Simulation summary

| Formula | Case | Functional | Remark | Result |
|---|---|---|---|---|
| InGaZnO4 (R3m) with Ge on 4% of the In sites (4.9×10²⁰ cm⁻³) | crystal with Ga and Zn in separate layers, periodic array of neutral dopants, at the undoped r2SCAN lattice, no spin-orbit coupling | LAK on r²SCAN geometries | the same calculation in HSE06 missed its lab check | optical effective mass along c (undoped host with as many electrons in rigid bands) 0.361 m_e; optical effective mass perpendicular to c (undoped host with as many electrons in rigid bands) 0.358 m_e |
| Mg-substituted InAlP2 (P-4m2, 12.5% of the In sublattice, dopant concentration 1.4×10²¹ cm⁻³) | neutral dopants arranged periodically in an ordered alloy, fixed undoped r2SCAN cell, without spin-orbit interaction | r2SCAN | the same calculation in HSE06 missed its lab check | optical effective mass along c (undoped host with as many holes in rigid bands) 0.723 m_e; optical effective mass perpendicular to c (undoped host with as many holes in rigid bands) 0.680 m_e |
| chlorine-doped TiO2 in the anatase (I41/amd) structure (Cl on 1.56% of O sites, 9.1×10²⁰ Cl atoms per cm³) | supercell with periodic neutral dopants, lattice constants from r2SCAN for the undoped host, m site, no spin-orbit | r2SCAN | the same calculation in HSE06 missed its lab check; another form is close in energy, and other methods may prefer it | optical effective mass along c (undoped host with as many electrons in rigid bands) 6.14 m_e; optical effective mass perpendicular to c (undoped host with as many electrons in rigid bands) 0.615 m_e |
| wurtzite CdS (P63mc) with I on 6.25% of the S sites (1.2×10²¹ cm⁻³) | periodic array of neutral dopants, at the undoped r2SCAN+rVV10 lattice, no spin-orbit coupling | LAK on r²SCAN geometries | the same calculation in HSE06 missed its lab check | optical effective mass along c (undoped host with as many electrons in rigid bands) 0.490 m_e; optical effective mass perpendicular to c (undoped host with as many electrons in rigid bands) 0.518 m_e |
| H-doped ZnO (P63mc, 1.39% of O sites substituted, 5.9×10²⁰ cm⁻³) | non-SOC calculation, ordered array of neutral impurities, host at its undoped r2SCAN lattice constants | LAK on r²SCAN geometries | the same calculation in HSE06 missed its lab check | optical effective mass along c (undoped host with as many electrons in rigid bands) 0.389 m_e; optical effective mass perpendicular to c (undoped host with as many electrons in rigid bands) 0.403 m_e |
| P-doped γ-InSe (space group R3m), 3.12% P on the Se sublattice, 5.3×10²⁰ cm⁻³ | bulk layered crystal, periodic neutral dopants, site beside 3 In (lower half of its layer, along z), undoped r2SCAN+rVV10 lattice, site symmetry 3m, no SOC | r²SCAN on r²SCAN+rVV10 geometries | the same calculation in HSE06 missed its lab check; another form is close in energy, and other methods may prefer it | optical effective mass along c (undoped host with as many holes in rigid bands) 0.249 m_e; optical effective mass perpendicular to c (undoped host with as many holes in rigid bands) 1.37 m_e |
| Zn2SnO4 (P4122), with 6.25% of Zn replaced by In (1.5 × 10^21 cm^-3) | ordered array of neutral impurities, 6 nearest-neighbor O, pure host's r2SCAN lattice, local symmetry 2, spin-orbit coupling neglected | r2SCAN | the same calculation in HSE06 missed its lab check; another form is close in energy, and other methods may prefer it | optical effective mass along c (undoped host with as many electrons in rigid bands) 0.465 m_e; optical effective mass perpendicular to c (undoped host with as many electrons in rigid bands) 0.474 m_e |